| Formula | Symmetry | Functional | Electron-phonon coupling constant λ |
|---|---|---|---|
| Ba3Sr | Pm-3m | linear response in PBEsol | 0.48 |
| NaLi2 | Fd-3m | linear response in PBEsol | 0.24 |
| MoGaGe | Fdd2 | linear response in PBEsol | 0.36 |
| fluorite-type PtGa2 | Fm-3m | linear response in PBEsol | 0.66 |
| Ac2PBr | R-3m | linear response in PBEsol | 0.25 |
| AlB2-type TiB2 | P6/mmm | linear response in PBEsol | 0.12 |
| SrAl2 | Imma | linear response in PBEsol | 0.18 |
| LuSn2 | Cmcm | linear response in PBEsol | 0.43 |